Computed values

Within HISS, fluorine interstitial defect in amorphous In-Ga-Zn oxide of metal composition In:Ga:Zn = 1:2:1 (fluoride site in the -1 state, F bound to 2 Ga (1.97, 2.02 Å), EF at the CB edge, ref. ½F2) (remark: a learned potential made the glass; not checked against measurements; one site in one model) is found to have a ΔEf (charge -1) of -4.05 eV.

A Ge_Sb center in aluminium antimonide (-1 charge state, excluding phonon scattering by free carriers) was studied in PBEsol (partly with r2SCAN force constants) + T-matrix and Boltzmann transport (remark: the same calculation in r2SCAN missed its lab check on dopants that give free carriers; the defect's scattering is probably a little low), where its κ_lat(300 K) at a defect concentration of 1×10¹⁷ cm⁻³ equals 40.8 W/m-K, its κ_lat(300 K) at a defect concentration of 1×10¹⁸ cm⁻³ equals 40.6 W/m-K, its phonon contribution to the thermal conductivity at 300 K with 1 × 10¹⁹ defects per cm³ equals 39.5 W/m-K, its lattice heat conductivity for 1 × 10²⁰ defects per cubic centimetre at 300 K equals 32.7 W/m-K and its κL at 300 K with 1 × 10²¹ defects/cm³ equals 17.2 W/m-K.

An O atom (bonded to 2 Ga and 1 Zn at 1.82 to 1.96 Å) in amorphous gallium zinc oxide with an atomic Ga:Zn ratio of 2:1 (defect-free, melt-quenched sample 2) was studied in r2SCAN with semicore states (remark: such values missed their lab check; a learned potential made the glass), where its C_Q(¹⁷O) equals 5.13 MHz.

Within r²SCAN, slip by 1/2[1-10] on (111) in cubic carborundum in F-43m (shuffle set, free-electron concentration of 2×10²⁰ cm⁻³) (remark: not checked against measurements) is found to have an unstable stacking energy, atoms relaxed laterally as well as along the fault normal of 3800 mJ/m² and a normalised shear displacement at the peak of the γ-line, relaxed laterally and along the normal of 0.5.

the gas-phase reaction Ru(chd)(CO)2 + Si(OH)(OSiH3)3 → RuH(OSi(OSiH3)3)(chd)(CO)2 (second reactant: a molecular model of a lone silanol; surface modeled: silica; chd: 1,3-cyclohexadiene) was studied in ωB97X-D3(BJ) (remark: the path may end in a higher isomer of the product), where its Hirshfeld charge of the ruthenium atom in the product equals 0.37 e.

Reacted XeF2 (split into Xe (with no bond to the surface) and 2 × F (on Al)) on amorphous Al2O3 with 7.2 OH per nm² (coverage 0.90 per nm²) was studied in r2SCAN on r2SCAN+rVV10 geometries (remark: one small patch, and a learned potential made the glass; the surface is metastable, as it has a lower form; other products may be lower), where its ΔE_vac (adsorbate-covered minus adsorbate-free surface) equals 0.13 eV.

C on Mg's site in MgO in Fm-3m (charge -2, 2 unpaired electrons, C relaxed off the site, like an interstitial beside a vacancy, no free-carrier scattering, 1e20 defects/cm³) was studied in HSE06 (partly with r2SCAN force constants) + T-matrix and Boltzmann transport (remark: the same calculation in r2SCAN missed its lab check on dopants that give free carriers; the defect's scattering is probably a little low; leaves out scattering by the defect's spin or reorientation), where its phonon thermal conductivity at 200 K equals 43.5 W/m-K, its phonon thermal conductivity at 400 K equals 26.5 W/m-K and its phonon thermal conductivity at 600 K equals 18.7 W/m-K.

Within r2SCAN+rVV10, α-PbO2-type TiO2 with 1 Si for Ti in 8 formula units (stress-free, space group C2) (remark: not checked against measurements; the α-PbO2-type cell's phonons weren't tested) is found to have a min. lattice const. of 4.488 Å, a median of the lattice constants a, b and c of 4.833 Å, a largest of the lattice constants a, b and c of 5.425 Å, a unit-cell volume per formula unit (V/Z) of 29.42 Å3 and a largest atomic shift from an ideal position of 0.16 Å.

Within harmonic transition-state theory on optB88-vdW//rev-vdW-DF2, the reaction of adsorbed Ta(NH)F4 with adsorbed H to form adsorbed Ta(NH)F3 and HF on the N-terminated (10-11) surface of ε-TaN (remark: the same calculation in rev-vdW-DF2 missed its lab check on barriers; only an estimate, as no saddle converged; a reactant or product has no intact minimum) is found to have a log10 k_fwd (s⁻¹ per site, unit coverages) at 200 °C of -13.9, a log10 k_fwd (s⁻¹ per site, unit coverages) at 300 °C of -9.0 and a log10 k_fwd (s⁻¹ per site, unit coverages) at 400 °C of -5.6.

ZnF_ads + H_ads → Zn_ads + HF_ads on the (110) surface of tungsten was studied in r2SCAN+rVV10//rev-vdW-DF2 (remark: the same calculation in rev-vdW-DF2 missed its lab check; the saddle is only one stage's, and another may be higher; DFT didn't follow the whole path), where its activation barrier with respect to the separately adsorbed reactants equals 1.61 eV.

The band of the rock of SiH3 bonded to Ge (4 modes per cell) at the reacting site after the step Si2H6(g) → SiH3* + SiH3* (at neighbouring atoms of two dimers in one row (bare Ge and bare Ge)) on otherwise H-covered Si(001)-2×1 (2.4 nm² cell) was studied in r2SCAN+rVV10 (remark: not checked against measurements; this method's intensities are noisy on Si and Ge, and weak ones by twofold or more; the product may have lower forms), where its surface-normal component of the infrared intensity per cell equals 2.0 km/mol.

the loss of one H atom from adsorbed CH2CH to the Ru(10-15) surface, leaving CH2C* and H* was studied in harmonic transition-state theory on RPBE//rev-vdW-DF2, where its log10 of the rate constant of the forward reaction in s⁻¹ at 200 °C equals 12.5, its log10 of the rate constant of the forward reaction in s⁻¹ at 300 °C equals 12.7, its log10 of the rate constant of the forward reaction in s⁻¹ at 400 °C equals 12.8 and its log10 of the reverse rate constant in s⁻¹ at 300 °C, per site at unit coverages equals 6.0.

Within r2SCAN+rVV10, Ca-doped rocksalt Al0.75Sc0.25N with 6.25% cation substitution and charge-compensating vacancies on 2.08% of the nitrogen sites (no applied stress, one SQS realization with cell contents Al33Sc12Ca3N47) is found to have an effective coordination number of aluminum of 5.6, an average bond length lav of Al of 2.053 Å, an effective coordination number of scandium of 5.7, an average bond length lav of Sc of 2.169 Å, an effective coordination number of calcium of 5.5 and an average bond length lav of Ca of 2.279 Å.

A Cl atom (in Cl3Si; bonded to Si, and to Ir of the surface) of reacted SiCl4 (split into Cl3Si (on Ir and O) and Cl (on Ir)) on (111) surface of iridium with 25% of its fcc hollows occupied by oxygen in a 2×2 superstructure (at a coverage of 0.98/nm²) was studied in r2SCAN ΔSCF on r2SCAN+rVV10 geometries (remark: not checked against measurements; other products may be lower), where its ΔEB(Cl 2p3/2) relative to Si-bonded Cl in SiCl4 gas with the surface's pre-adsorption work function added equals -1.65 eV, its initial-state contribution to the Cl 2p3/2 core-level shift relative to Cl bonded to Si in gas-phase SiCl4, with the work function of the adsorbate-free surface added equals 1.05 eV and its Cl 2p3/2 final-state shift (screening part only) vs. Si-bonded Cl in SiCl4(g), after adding the adsorbate-free surface work function equals -2.70 eV.

A surface Mo atom (bonded to 2 O and 10 Mo, and to N of the adsorbate; 0.9 Å below the adsorbate-free surface's top heavy atom) beside adsorbed atomic N on Mo(110)-(2×1) with 0.5 ML of O in threefold hollow sites (at a coverage of 0.89/nm²) was studied in r2SCAN+rVV10, where its shortest Mo-O bond distance equals 1.98 Å, its longest Mo–O bond length equals 2.11 Å, its d_min(Mo–Mo) equals 2.68 Å, its largest bonded Mo–Mo distance equals 3.42 Å and its d(Mo–N_ads) equals 2.05 Å.

the conversion of adsorbed Ti(CH3)Cl3 and adsorbed SiI3 into adsorbed Ti(CH3)Cl2 and adsorbed SiClI3 on Si-terminated C54-TiSi2(111) was studied in RPBE//rev-vdW-DF2 (remark: this method puts whole depositions too far uphill; a pose that displaces a surface atom is lower), where its energy of reaction with all species adsorbed separately equals 1.22 eV.